We ran RPBE on the (100) surface of ZrNiGe2 (Pmn21) (5.9 Å film) and found that its work function is 4.0 eV. When a neutral oxygen vacancy defect (Vac<sub>O</sub>) (site 6 of 8) in triclinic silica (P1) (in the silicon-rich limit, using a cell of 24 atoms) is calculated with r2SCAN meta-GGA (remark: doubtful: it includes the strain energy of another functional's geometry), the formation energy is 1.2 eV.